Computed values

compound  space group  functional  result
tantalum vanadium boride TaV$_{2}$B$_{4}$  Immm  DFT-r2SCAN  ħω_p 4.87 eV; root-mean-square Fermi velocity 4.78 ×10⁵ m/s; resistivity–mean free path product (ρλ) 10.5 ×10⁻¹⁶ Ω m²; ħω_p,min 4.56 eV; maximum plasma frequency 5.27 eV; ρλ product along the best axis 8.54 ×10⁻¹⁶ Ω m²
intermetallic Ca$_{2}$In$_{17}$  R$\bar{3}$m  DFT-r2SCAN  ħω_p 4.53 eV; root-mean-square Fermi velocity 7.49 ×10⁵ m/s; resistivity–mean free path product (ρλ) 19.0 ×10⁻¹⁶ Ω m²; ħω_p,min 4.44 eV; maximum plasma frequency 4.71 eV; ρλ product along the best axis 17.9 ×10⁻¹⁶ Ω m²
intermetallic Sc$_{6}$IrCu$_{2}$  Immm  DFT-r2SCAN  ħω_p 1.73 eV; root-mean-square Fermi velocity 1.78 ×10⁵ m/s; resistivity–mean free path product (ρλ) 32.5 ×10⁻¹⁶ Ω m²; ħω_p,min 1.42 eV; maximum plasma frequency 1.90 eV; ρλ product along the best axis 28.7 ×10⁻¹⁶ Ω m²
intermetallic Sc$_{3}$Rh$_{2}$  P4/mmm  DFT-r2SCAN  ħω_p 3.11 eV; root-mean-square Fermi velocity 3.93 ×10⁵ m/s; resistivity–mean free path product (ρλ) 21.9 ×10⁻¹⁶ Ω m²; ħω_p,min 2.54 eV; maximum plasma frequency 3.36 eV; ρλ product along the best axis 19.3 ×10⁻¹⁶ Ω m²
intermetallic Fe$_{3}$Rh$_{4}$Ga  P4/mmm  DFT-r2SCAN  ħω_p 4.55 eV; root-mean-square Fermi velocity 4.00 ×10⁵ m/s; resistivity–mean free path product (ρλ) 14.0 ×10⁻¹⁶ Ω m²; spin polarization P of the electric current 64 %
intermetallic BaPdBi  P$\bar{6}$m2  r²SCAN+rVV10  ħω_p 4.01 eV; root-mean-square Fermi velocity 5.24 ×10⁵ m/s; resistivity–mean free path product (ρλ) 18.4 ×10⁻¹⁶ Ω m²; ħω_p,min 2.00 eV; maximum plasma frequency 4.70 eV; ρλ product along the best axis 14.4 ×10⁻¹⁶ Ω m²
intermetallic Zr$_{2}$AgGa  Fm$\bar{3}$m  DFT-r2SCAN  ħω_p 1.42 eV; root-mean-square Fermi velocity 2.68 ×10⁵ m/s; resistivity–mean free path product (ρλ) 71.3 ×10⁻¹⁶ Ω m²
intermetallic Ba$_{6}$Pd$_{2}$AgAu  R3  DFT-r2SCAN  ħω_p 1.63 eV; root-mean-square Fermi velocity 2.99 ×10⁵ m/s; resistivity–mean free path product (ρλ) 59.5 ×10⁻¹⁶ Ω m²; ħω_p,min 1.56 eV; maximum plasma frequency 1.76 eV; ρλ product along the best axis 53.5 ×10⁻¹⁶ Ω m²
intermetallic Sc$_{6}$CoAl$_{3}$  P2$_{1}$/m  DFT-r2SCAN  ħω_p 1.71 eV; root-mean-square Fermi velocity 1.86 ×10⁵ m/s; resistivity–mean free path product (ρλ) 34.2 ×10⁻¹⁶ Ω m²; ħω_p,min 1.32 eV; maximum plasma frequency 2.12 eV; ρλ product along the best axis 23.7 ×10⁻¹⁶ Ω m²
intermetallic Ba$_{2}$PtAu$_{3}$In$_{4}$  P$\bar{4}$m2  DFT-r2SCAN  ħω_p 4.36 eV; root-mean-square Fermi velocity 6.07 ×10⁵ m/s; resistivity–mean free path product (ρλ) 16.6 ×10⁻¹⁶ Ω m²; ħω_p,min 3.50 eV; maximum plasma frequency 4.72 eV; ρλ product along the best axis 13.8 ×10⁻¹⁶ Ω m²
intermetallic Y$_{5}$PdCu$_{4}$  P4/mmm  DFT-r2SCAN  ħω_p 4.63 eV; root-mean-square Fermi velocity 5.43 ×10⁵ m/s; resistivity–mean free path product (ρλ) 12.9 ×10⁻¹⁶ Ω m²; ħω_p,min 3.52 eV; maximum plasma frequency 5.09 eV; ρλ product along the best axis 10.7 ×10⁻¹⁶ Ω m²
Ba2CuAu3Ge4  P-4m2  DFT-r2SCAN  ħω_p 4.51 eV; root-mean-square Fermi velocity 6.55 ×10⁵ m/s; resistivity–mean free path product (ρλ) 16.5 ×10⁻¹⁶ Ω m²; ħω_p,min 3.25 eV; maximum plasma frequency 5.03 eV; ρλ product along the best axis 12.9 ×10⁻¹⁶ Ω m²
intermetallic Sr$_{2}$Ag$_{2}$Sn  C2/c  DFT-r2SCAN  ħω_p 1.58 eV; root-mean-square Fermi velocity 4.13 ×10⁵ m/s; resistivity–mean free path product (ρλ) 87.8 ×10⁻¹⁶ Ω m²; ħω_p,min 1.23 eV; maximum plasma frequency 1.91 eV; ρλ product along the best axis 65.1 ×10⁻¹⁶ Ω m²
intermetallic SrCu$_{3}$Ga  Imma  DFT-r2SCAN  ħω_p 3.46 eV; root-mean-square Fermi velocity 4.47 ×10⁵ m/s; resistivity–mean free path product (ρλ) 20.3 ×10⁻¹⁶ Ω m²; ħω_p,min 3.17 eV; maximum plasma frequency 3.67 eV; ρλ product along the best axis 18.4 ×10⁻¹⁶ Ω m²
CaPt2AuO6  Cmmm  DFT-r2SCAN  ħω_p 2.40 eV; root-mean-square Fermi velocity 3.50 ×10⁵ m/s; resistivity–mean free path product (ρλ) 32.0 ×10⁻¹⁶ Ω m²; ħω_p,min 1.23 eV; maximum plasma frequency 3.13 eV; ρλ product along the best axis 20.6 ×10⁻¹⁶ Ω m²
intermetallic LiSmSn$_{2}$  Cmcm  DFT-r2SCAN  ħω_p 3.36 eV; root-mean-square Fermi velocity 6.42 ×10⁵ m/s; resistivity–mean free path product (ρλ) 30.4 ×10⁻¹⁶ Ω m²; ħω_p,min 1.96 eV; maximum plasma frequency 3.94 eV; ρλ product along the best axis 23.7 ×10⁻¹⁶ Ω m²
SrCdGa3  I-4m2  DFT-r2SCAN  ħω_p 4.79 eV; root-mean-square Fermi velocity 9.21 ×10⁵ m/s; resistivity–mean free path product (ρλ) 20.5 ×10⁻¹⁶ Ω m²; ħω_p,min 3.66 eV; maximum plasma frequency 5.27 eV; ρλ product along the best axis 17.6 ×10⁻¹⁶ Ω m²
CoNi2Zn8  Immm  DFT-r2SCAN  ħω_p 4.23 eV; root-mean-square Fermi velocity 6.12 ×10⁵ m/s; resistivity–mean free path product (ρλ) 18.0 ×10⁻¹⁶ Ω m²; ħω_p,min 2.83 eV; maximum plasma frequency 5.24 eV; ρλ product along the best axis 11.8 ×10⁻¹⁶ Ω m²
intermetallic Nb$_{2}$CrRu  P4/mmm  DFT-r2SCAN  ħω_p 4.15 eV; root-mean-square Fermi velocity 5.37 ×10⁵ m/s; resistivity–mean free path product (ρλ) 16.6 ×10⁻¹⁶ Ω m²; ħω_p,min 3.92 eV; maximum plasma frequency 4.26 eV; ρλ product along the best axis 16.0 ×10⁻¹⁶ Ω m²
barium zinc neptunium oxide Ba$_{3}$Zn$_{2}$NpO$_{9}$  P$\bar{3}$m1  DFT-r2SCAN  ħω_p 1.08 eV; root-mean-square Fermi velocity 2.21 ×10⁵ m/s; resistivity–mean free path product (ρλ) 116 ×10⁻¹⁶ Ω m²; ħω_p,min 0.13 eV; maximum plasma frequency 1.32 eV; ρλ product along the best axis 78.2 ×10⁻¹⁶ Ω m²
intermetallic Ca$_{3}$LaPt$_{4}$  P4/mmm  DFT-r2SCAN  ħω_p 4.79 eV; root-mean-square Fermi velocity 7.94 ×10⁵ m/s; resistivity–mean free path product (ρλ) 18.4 ×10⁻¹⁶ Ω m²; ħω_p,min 4.55 eV; maximum plasma frequency 4.90 eV; ρλ product along the best axis 17.4 ×10⁻¹⁶ Ω m²
intermetallic Pt$_{2}$NiAl  I4/mmm  DFT-r2SCAN  ħω_p 5.50 eV; root-mean-square Fermi velocity 5.23 ×10⁵ m/s; resistivity–mean free path product (ρλ) 10.6 ×10⁻¹⁶ Ω m²; ħω_p,min 4.98 eV; maximum plasma frequency 6.42 eV; ρλ product along the best axis 9.12 ×10⁻¹⁶ Ω m²
Ca4Pt3Ag  R-3m  DFT-r2SCAN  ħω_p 4.49 eV; root-mean-square Fermi velocity 8.90 ×10⁵ m/s; resistivity–mean free path product (ρλ) 22.3 ×10⁻¹⁶ Ω m²
intermetallic HfNbMo$_{14}$  Cmmm  DFT-r2SCAN  ħω_p 7.00 eV; root-mean-square Fermi velocity 7.85 ×10⁵ m/s; resistivity–mean free path product (ρλ) 8.45 ×10⁻¹⁶ Ω m²; ħω_p,min 6.58 eV; maximum plasma frequency 7.27 eV; ρλ product along the best axis 7.79 ×10⁻¹⁶ Ω m²
yttrium cobalt telluride Y$_{6}$Co$_{2}$Te  Immm  DFT-r2SCAN  ħω_p 1.32 eV; root-mean-square Fermi velocity 1.86 ×10⁵ m/s; resistivity–mean free path product (ρλ) 57.6 ×10⁻¹⁶ Ω m²; ħω_p,min 1.20 eV; maximum plasma frequency 1.45 eV; ρλ product along the best axis 47.5 ×10⁻¹⁶ Ω m²
manganese titanium telluride Mn$_{2}$TiTe$_{4}$  C2/m  DFT-r2SCAN  ħω_p 2.16 eV; root-mean-square Fermi velocity 3.68 ×10⁵ m/s; resistivity–mean free path product (ρλ) 42.0 ×10⁻¹⁶ Ω m²; ħω_p,min 1.97 eV; maximum plasma frequency 2.42 eV; ρλ product along the best axis 33.7 ×10⁻¹⁶ Ω m²
intermetallic Mg$_{2}$In$_{5}$  C2/c  DFT-r2SCAN  ħω_p 6.86 eV; root-mean-square Fermi velocity 10.2 ×10⁵ m/s; resistivity–mean free path product (ρλ) 11.3 ×10⁻¹⁶ Ω m²; ħω_p,min 6.60 eV; maximum plasma frequency 7.20 eV; ρλ product along the best axis 10.4 ×10⁻¹⁶ Ω m²
intermetallic MgNi$_{3}$Al$_{2}$  P4/mmm  DFT-r2SCAN  ħω_p 5.97 eV; root-mean-square Fermi velocity 5.94 ×10⁵ m/s; resistivity–mean free path product (ρλ) 8.71 ×10⁻¹⁶ Ω m²; ħω_p,min 5.38 eV; maximum plasma frequency 6.24 eV; ρλ product along the best axis 7.60 ×10⁻¹⁶ Ω m²
intermetallic Mg$_{5}$Ag$_{3}$  I4/mcm  DFT-r2SCAN  ħω_p 4.79 eV; root-mean-square Fermi velocity 10.5 ×10⁵ m/s; resistivity–mean free path product (ρλ) 23.7 ×10⁻¹⁶ Ω m²; ħω_p,min 4.73 eV; maximum plasma frequency 4.83 eV; ρλ product along the best axis 23.5 ×10⁻¹⁶ Ω m²
potassium palladium phosphide K$_{3}$Pd$_{3}$P$_{2}$  R$\bar{3}$m  DFT-r2SCAN  ħω_p 1.93 eV; root-mean-square Fermi velocity 2.73 ×10⁵ m/s; resistivity–mean free path product (ρλ) 38.1 ×10⁻¹⁶ Ω m²; ħω_p,min 1.88 eV; maximum plasma frequency 1.95 eV; ρλ product along the best axis 35.0 ×10⁻¹⁶ Ω m²
barium scandium rhodium oxide Ba$_{2}$ScRhO$_{6}$  Fm$\bar{3}$m  DFT-r2SCAN  ħω_p 1.70 eV; root-mean-square Fermi velocity 2.12 ×10⁵ m/s; resistivity–mean free path product (ρλ) 40.1 ×10⁻¹⁶ Ω m²; spin polarization P of the electric current -100 %
CaAg10Zn2  Fmmm  DFT-r2SCAN  ħω_p 6.04 eV; root-mean-square Fermi velocity 9.24 ×10⁵ m/s; resistivity–mean free path product (ρλ) 13.0 ×10⁻¹⁶ Ω m²; ħω_p,min 5.78 eV; maximum plasma frequency 6.48 eV; ρλ product along the best axis 11.5 ×10⁻¹⁶ Ω m²